Simulation summary

compound  symmetry  case  theory  remark  result
Mg₂Ni₃Si Laves phase  -  -  WC  -  density of states N(E) averaged over approximately EF ± 0.4 eV 0.444 states/eV per atom
Hf₄BiAsP₂  P6̄m2  point defect Ta_{Hf} (3-fold site), 1 out of 16  LDA  -  density of states N(E) averaged over approximately EF ± 0.4 eV 0.268 states/eV per atom
Sc₃Cu₃SiGe₂  P31m  point defect Au_{Cu}, 1 out of 9  LDA  -  density of states N(E) averaged over approximately EF ± 0.4 eV 0.261 states/eV per atom
YSc₇  Fm3̄m  -  GGA-PBEsol  -  density of states N(E) averaged over approximately EF ± 0.4 eV 1.760 states/eV per atom
Ba2Sr2Cu  P4/mmm  neutral Sr interstitial, 30-atom cell  vdW-DF2  doubtful: the cell, or its vacuum, may be too small for this result  density of states N(E) averaged over approximately EF ± 0.4 eV 1.287 states/eV per atom
Mg₄ZrNb₃N₈  R3̄m  point defect Pb_{Nb}, 1 out of 6  HSE12s  -  density of states N(E) averaged over approximately EF ± 0.4 eV 0.207 states/eV per atom
Pd₂Al  Pnma  -  MS-B86bl  -  density of states N(E) averaged over approximately EF ± 0.4 eV 0.355 states/eV per atom
SrNi2Zn3  P6/mmm  Mn substituting for Ni, 1 in 12  HSE06  -  density of states N(E) averaged over approximately EF ± 0.4 eV 0.401 states/eV per atom; spin polarization near EF -4.34 %; total magnetization of the cell 3.877 μ_B; highest spin moment of any atom 4.379 μ_B
BaPt₂Ga₂  I4/mmm  point defect Pt_{Ga}⁰, calculated in a cell of 25 atoms  HSE06  -  density of states N(E) averaged over approximately EF ± 0.4 eV 0.426 states/eV per atom
LaPt2ZnSi  P4/nmm  -  r²SCAN+D3(BJ)  -  density of states N(E) averaged over approximately EF ± 0.4 eV 0.647 states/eV per atom
BaIrGa₆  P4/mmm  point defect Ga_{Ir}⁰, calculated in a cell of 32 atoms  BEEF-vdW  -  density of states N(E) averaged over approximately EF ± 0.4 eV 0.350 states/eV per atom
Zr₂CuAs₄  P4̄m2  point defect As_{Zr}⁰, calculated in a cell of 28 atoms  MS-PBEl  -  density of states N(E) averaged over approximately EF ± 0.4 eV 0.265 states/eV per atom
Sr2ZnGa2  C2/m  neutral Zn vacancy, 30-atom cell  r²SCAN  -  density of states N(E) averaged over approximately EF ± 0.4 eV 0.584 states/eV per atom
WSnS₂Se₂  -  point defect Te_{Se} (2-fold site) in a sheet, Te doping level: 25%  rev-vdW-DF2  -  density of states N(E) averaged over approximately EF ± 0.4 eV 0.418 states/eV per atom
PdAu₈Zn₆  R3̄  -  LDA  doubtful  density of states N(E) averaged over approximately EF ± 0.4 eV 0.281 states/eV per atom
NaUO₄  R3̄m  point defect Vac_{O}⁰ (4-fold site), calculated in a cell of 24 atoms  r²SCAN  doubtful  density of states N(E) averaged over approximately EF ± 0.4 eV 0.346 states/eV per atom; spin polarization near EF -58.25 %